DFT (PBEsol) gives L12 Cu3Au (+2.25% shear strain between [110] and [001]) a calculated VBM–CBM gap of 0.00 eV. In the lab, unstrained Cu3Au (Pm-3m) shows a band gap of 0 eV (a metal, no gap).
DFT (PBEsol) gives orthorhombic Al3BN2As2 (space group Pmm2, orthorhombic) a mean atomic volume of 13.6 Å3/atom.
DFT (PBE) gives Ti3Sn (space group Pm-3m) (+0.75% uniaxial strain along [001]) a lowest ω_opt(Γ) (< 0 if imaginary) of 152.7 cm-1.
DFT (PBEsol) gives rhombohedral CrTiCN (space group R3m, rhombohedral) (on the lattice of TiWCN) a calculated VBM–CBM gap of 0.00 eV.